Compound  System  Theory  Remark  NN distance around Ir [Å]
excess Ir atom in non-crystalline MgAl2O4  q = +3, ensemble mean over amorphous models, lowest-energy site in each  r2SCAN  this method missed its lab check; a learned potential made the glass  2.03
an extra Ir atom in amorphous Zn2SiO4  charge -1, mean over cells' lowest sites  r2SCAN  this method missed its lab check; a learned potential made the glass  2.02
one extra Ir atom in a BPSG network with three B and two P to every 14 Si  q = +2, ensemble mean over amorphous models, lowest-energy site in each  r2SCAN  this method missed its lab check; the glass is a bond-switching model  1.98